{"compound": "AlMe2Cl adsorbed on dried amorphous SiO2, with strained, exposed Si and 1.4 free OH per nm²", "system": "coverage 0.69 per nm², intact", "method": "r²SCAN+rVV10", "remark": "this method missed its lab check; one small patch, and a learned potential made the glass; counts from the monomer, though the vapour can be largely dimers; the surface is metastable, as it has a lower form; at best metastable, as a reacted form is lower in r2SCAN+rVV10", "energy of adsorption, negative when adsorption is favorable [eV]": -1.79}
{"compound": "HfCl4 on OH-terminated Si(111), all top-layer Si dangling bonds capped by OH", "system": "coverage 0.87 per nm², intact", "method": "r²SCAN+rVV10", "remark": "not checked against measurements; an idealized termination", "energy of adsorption, negative when adsorption is favorable [eV]": -1.14}
{"compound": "adsorbed Si2H6 on Mo(110) with preadsorbed O at 10.7 atoms/nm²", "system": "1.12 nm² cell", "method": "rev-vdW-DF2", "remark": "this method missed its lab check on clean surfaces; the layer rearranges into a higher form than its reference, and a lower one may exist; an adsorbate has partly split; an adsorbed state may be short-lived; it may split as it lands; the layer has a lower arrangement that the search missed", "E_ad (negative = bound) [eV]": -1.10}
{"compound": "NH2/m-HfO2(001) (clean surface)", "system": "coverage 0.95 per nm², intact", "method": "rev-vdW-DF2//r²SCAN+rVV10", "remark": "not checked against measurements; the surface is metastable, as it has a lower form", "energy of adsorption, negative when adsorption is favorable [eV]": -1.83}